First-principles data

We ran HSE06 on r²SCAN geometries on a Zn atom (bonded to 4 O at 1.91 to 2.08 Å) (the lower in coupling of 2 such) in amorphous In-Zn-O with In:Zn = 1:2 (defect-free, quenched sample 2) (remark: such values missed their lab check; a learned potential made the glass) and found that its ⁶⁷Zn quadrupolar coupling constant C_Q is -24.2 MHz.

When a Zn atom (bonded to 3 O; 3.81 Å from the defect) at an O vacancy (charge 0; the missing O was bonded to 2 Ga and 1 Zn; nearest metals Ga at 1.3 Å, Ga at 1.7 Å, Zn at 2.3 Å, Ga at 3.1 Å and Zn at 3.1 Å) in a-In–Ga–Zn–O with cation ratio In:Ga:Zn = 1:3:6 is calculated with LAK on r²SCAN geometries (remark: such values missed their lab check; a learned potential made the glass), the ⁶⁷Zn quadrupolar coupling constant C_Q is 56.2 MHz.

When a Zn atom (bonded to 4 O; 3.25 Å from the defect) at interstitial H (charge -1; as a hydroxyl; nearest metals Ga at 2.5 Å, Ga at 2.6 Å, Zn at 2.6 Å, In at 2.8 Å and Ga at 2.8 Å) in a-In–Ga–Zn–O with cation ratio In:Ga:Zn = 1:2:1 is calculated with r²SCAN (remark: such values missed their lab check; a learned potential made the glass; it may ionize in a larger cell; metals trap two of the electrons, and in HSE06 such forms are almost never as stable as charge +1), the ⁶⁷Zn quadrupolar coupling constant C_Q is 25.7 MHz and the quadrupole asymmetry parameter η is 0.33.

When a Zn atom (bonded to 5 O at 2.00 to 2.18 Å) in low-density non-crystalline InGaZnO₄ (mass density 5.24 g/cm³) (defect-free, quenched sample 2) is calculated with LAK on r²SCAN geometries (remark: such values missed their lab check; a learned potential made the glass; the sign means little, as η is near 1), the ⁶⁷Zn quadrupolar coupling constant C_Q is -20.7 MHz.

When a Zn atom (bonded to 4 O; 3.05 Å from the defect) at interstitial H (charge +1; as a hydroxyl; nearest metals Zn at 2.2 Å, Zn at 2.5 Å, Zn at 2.5 Å, In at 2.7 Å and Zn at 3.1 Å) in a-In–Ga–Zn–O with cation ratio In:Ga:Zn = 1:1:2 is calculated with LAK on r²SCAN geometries (remark: such values missed their lab check; a learned potential made the glass; the sign means little, as η is near 1), the ⁶⁷Zn quadrupolar coupling constant C_Q is 15.7 MHz.

When a Zn atom (bonded to 4 O; 3.62 Å from the defect) at interstitial H (charge -1; as a hydroxyl; nearest metals Zn at 2.4 Å, Zn at 2.5 Å, In at 2.5 Å, In at 2.9 Å and In at 3.3 Å) in a-In–Ga–Zn–O with cation ratio In:Ga:Zn = 5:1:3 is calculated with LAK on r²SCAN geometries (remark: such values missed their lab check; a learned potential made the glass; it may ionize in a larger cell; metals trap two of the electrons, and in HSE06 such forms are almost never as stable as charge +1; includes a lasting rearrangement of the glass), the ⁶⁷Zn quadrupolar coupling constant C_Q is 21.5 MHz.

When a Zn atom (bonded to 4 O; 3.75 Å from the defect) at an O vacancy (charge +2; the missing O was bonded to 2 In and 2 Zn; nearest metals Zn at 2.3 Å, In at 2.4 Å, Zn at 2.5 Å, In at 2.6 Å and Zn at 3.0 Å) in a-In–Ga–Zn–O with cation ratio In:Ga:Zn = 5:1:6 is calculated with r²SCAN (remark: such values missed their lab check; a learned potential made the glass), the ⁶⁷Zn quadrupolar coupling constant C_Q is -17.1 MHz and the quadrupole asymmetry parameter η is 0.54.

When a Zn atom (bonded to 5 O; 2.76 Å from the defect) at interstitial H (charge +1; as a hydroxyl; nearest metals Zn at 2.2 Å, Zn at 2.3 Å, In at 2.4 Å, Zn at 2.8 Å and In at 2.9 Å) in amorphous In-Zn-O with In:Zn = 1:1 is calculated with r²SCAN (remark: such values missed their lab check; a learned potential made the glass), the ⁶⁷Zn quadrupolar coupling constant C_Q is -10.6 MHz and the quadrupole asymmetry parameter η is 0.88.

We ran r²SCAN on a Zn atom (bonded to 5 O; 3.52 Å from the defect) at an O vacancy holding one H (charge +1; as H on metal; the missing O was bonded to 1 In, 1 Ga and 1 Zn; nearest metals In at 1.8 Å, Zn at 2.5 Å, Ga at 2.6 Å, In at 3.2 Å and Zn at 3.4 Å) in a-In–Ga–Zn–O with cation ratio In:Ga:Zn = 1:1:4 (remark: such values missed their lab check; a learned potential made the glass; the sign means little, as η is near 1) and found that its ⁶⁷Zn quadrupolar coupling constant C_Q is 22.8 MHz and its quadrupole asymmetry parameter η is 0.95.

When a Zn atom (bonded to 4 O; 2.41 Å from the defect) at interstitial H (charge +1; as a hydroxyl; nearest metals Zn at 2.1 Å, Zn at 2.4 Å, In at 2.6 Å, In at 2.7 Å and Zn at 2.7 Å) in amorphous In-Zn oxide (In:Zn = 1:3) is calculated with LAK on r²SCAN geometries (remark: such values missed their lab check; a learned potential made the glass; includes a lasting rearrangement of the glass), the ⁶⁷Zn quadrupolar coupling constant C_Q is 14.5 MHz.

When a Zn atom (bonded to 4 O; to 5 O without the defect; 3.54 Å from the defect) at an O vacancy holding one H (charge -1; as H on metal; the missing O was bonded to 2 In, 1 Ga and 1 Zn; nearest metals Zn at 1.9 Å, In at 2.0 Å, In at 2.5 Å, Ga at 2.6 Å and Zn at 3.2 Å) in a-In–Ga–Zn–O with cation ratio In:Ga:Zn = 2:1:2 is calculated with r²SCAN (remark: such values missed their lab check; a learned potential made the glass; metals trap two of the electrons, and in HSE06 such forms are almost never as stable as charge +1), the ⁶⁷Zn quadrupolar coupling constant C_Q is 26.3 MHz and the quadrupole asymmetry parameter η is 0.13.

When a Zn atom (bonded to 5 O at 1.96 to 2.21 Å) in amorphous In-Ga-Zn oxide (In:Ga:Zn = 3:1:2) (defect-free, quenched sample 4) is calculated with LAK on r²SCAN geometries (remark: such values missed their lab check; a learned potential made the glass), the ⁶⁷Zn quadrupolar coupling constant C_Q is -20.8 MHz.

We ran r²SCAN with semicore states on a Zn atom (bonded to 4 O at 1.96 to 2.06 Å) in a-In–Ga–Zn–O with cation ratio In:Ga:Zn = 2:1:1 (defect-free, quenched sample 7) (remark: such values missed their lab check; a learned potential made the glass) and found that its ⁶⁷Zn quadrupolar coupling constant C_Q is -19.9 MHz.

When a Zn atom (bonded to 4 O; to 5 O without the defect; 3.90 Å from the defect) at an O vacancy holding two H (charge +2; as one H on metal and a hydroxyl; the missing O was bonded to 2 Ga and 1 Zn; nearest metals Ga at 1.4 Å, Zn at 1.9 Å, Ga at 2.3 Å, Zn at 3.6 Å and Zn at 3.6 Å) in amorphous Ga-Zn-O with Ga:Zn = 1:5 is calculated with LAK on r²SCAN geometries (remark: such values missed their lab check; a learned potential made the glass; includes a lasting rearrangement of the glass), the ⁶⁷Zn quadrupolar coupling constant C_Q is 25.5 MHz.